| compound | space group | theory | result |
|---|---|---|---|
| MoCrNiRu | Pmmm | r²SCAN | Re(ε) at 633 nm -5.6; imaginary dielectric function ε2(633 nm) 43 |
| C10H16Ag2Br4N4 | P21/c | r²SCAN+rVV10 | energy above the ground-state hull 219 meV atom⁻¹; cohesive energy per atom 4.23 eV/atom; ρ 2.77 g/cc |